r2SCAN + SOC predicts that holes in Bi2Sb2S3 (R-3m) (remark: The undoped crystal's own electrons and holes change the coefficient by 10 μV/K or more up to 10¹⁸ per cm³ at 300 K, up to 10²⁰ at 600 K and up to 10²⁰ at 900 K, and the second set's often at heavier doping and lower temperature too. Those values, of which some even have their sign reversed, hang on the gap, and on giving electrons and holes the same relaxation time. r2SCAN usually makes a gap too narrow. HSE06 gives these bands a gap of 0.20 eV) has a thermoelectric power (TEP) at 900 K with doping of 1e+18 per cubic centimetre of -36 μV/K, a thermoelectric power (TEP) at 900 K with doping of 1e+19 per cubic centimetre of -16 μV/K, a thermoelectric power (TEP) at 900 K with doping of 1e+20 per cubic centimetre of 118 μV/K and a thermoelectric power (TEP) at 900 K with doping of 1e+21 per cubic centimetre of 70 μV/K.